At the r²SCAN level, an O atom (bonded to 1 Ga and 2 Zn; 2.55 Å from the defect) at interstitial H (charge -1; as H on metal; nearest metals Zn at 1.7 Å, Zn at 1.7 Å, Zn at 2.6 Å, Zn at 2.8 Å and Zn at 3.3 Å) in InGaZnO4 in the amorphous phase (remark: not checked against measurements; a learned potential made the glass; usually not the lowest form at this charge; includes a lasting rearrangement of the glass; without the cell's charged background, about 0.2 eV higher per unit of positive charge; with the core hole its sign may differ) shows an initial-state O 1s binding energy relative to the average for oxygen in the defect-free film of -0.41 eV and an initial-state chemical shift of the O 1s XPS binding energy from the same atom's defect-free value of -0.20 eV.